Computed values

compound, symmetry, system, theory, result
WSe3O12, C2, +1% uniaxial strain along [001], PET-MAD-S 1.6 (machine-learned potential), volume 9.7 Å^3/atom
C₆H₂₃N₃NiO₇S, P1̄, -, rMGGAC, theoretical bandgap 3.32 eV